DFT results

When Na2TeO4 in Pbcn is calculated with revTPSS, the enthalpy of formation is -1.45 eV per atom. Measurements on Na2TeO4 (phase not stated) find a formation enthalpy of -313 kcal/mol (298 K).